First-principles data

With DFT (r2SCAN), we obtain for tetragonal TiSnO4 [I41md] (absolute temperature 300 K) a phonon thermal conductivity of 3.6 W/m·K, an isotopically pure κph of 3.6 W/m·K, a lattice thermal conductivity including grain-boundary scattering (100 nm grains) of 3.0 W/m·K, a lattice contribution to the thermal diffusivity of 1.3 mm²/s and a specific-heat-weighted anharmonic phonon linewidth in percent of frequency of 7.8.
Calculations on trigonal Ba6Rh2Pd [P-31m] with DFT (r2SCAN) yield a plasma energy of 1.83 eV, a r.m.s. Fermi speed of 3.27 ×10⁵ m/s, a ρλ of 51.3 ×10⁻¹⁶ Ω m², a smallest principal plasma frequency of 1.75 eV, a maximum plasma frequency of 1.98 eV and a ρ0λ along the best axis of 44.2 ×10⁻¹⁶ Ω m².
With DFT (r2SCAN), we obtain for Mn2Fe(CN)6 [P-31m] (at 300 K) a median free path ℓ of the phonons that carry heat of 28 nm and a v_median of heat-carrying phonons of 2.9 km/s.
With hybrid DFT (HSE06), we obtain for a substitutional N impurity at the O site in cubic BaLa2O4 [Fd-3m] a trap level Et − Ev (-/0) of 2.29 eV and a trap depth Ec − Et (-/0) of 2.55 eV.
With r2SCAN+rVV10 with HSE06 band edges, we obtain for Cr(110) in contact with AlPO4(10−12) (berlinite structure) a Schottky barrier Φn of 2.81 eV.
Calculations on monoclinic NbI3 [C2/c] with hybrid DFT (HSE06) yield an electronic contribution to the dielectric constant of 6.29, an index of refraction of 2.51, a birefringence of 0.752, a reflectivity below the band gap of 0.185 and a clamped-ion polarisability of 22.1 Å³ per formula unit.
Calculations on monoclinic Ba4AgSn [C2/c] with DFT (r2SCAN) yield a Vzz(Ag) of 10.7 ×10²¹ V/m², an asymmetry parameter of the electric field gradient at Ag of 0.43, a Vzz(Sn) of 6.68 ×10²¹ V/m² and an asymmetry parameter of the electric field gradient at Sn of 0.20.
Calculations on a substitutional Fe impurity at the Mg site in orthorhombic MgTe2O5 [Pbcn] (at the defect's most favorable μ limit) with r2SCAN with HSE06 band edges (remark: further charges may be stable) yield a defect formation energy at mid-gap of 0.64 eV.